α-aluminium oxide, F interstitial, charge +1 | PBEsol (partly with r²SCAN force constants) + T-matrix (remark: not checked against measurements; the defect's scattering is probably a little low; a charged defect's resonance can depend on the cell's size) | lowest resonant phonon-scattering frequency (sharp or broad, from the scattering phase shifts): 4.0 THz